Calculated properties

(3-dimethylaminopropyl)dimethylindium adsorbed on amorphous InGaZnO4 with 6.9 OH per nm², coverage 0.86 per nm², intact; ωB97M-V//r²SCAN+rVV10 (remark: not checked against measurements; partly dissociated, with a bond stretched by over 18%; one small patch, and a learned potential made the glass; the surface is metastable, as it has a lower form; a bond of the surface opens); adsorbate binding energy Eb (more negative = stronger binding) -1.24 eV
a single Ag adatom on α-cristobalite SiO2(101) with 4.9 F per nm², unreacted with the surface; GGA-PBEsol (remark: the same calculation in r2SCAN+rVV10 missed its lab check); binding energy relative to the free atom (positive = bound) 0.05 eV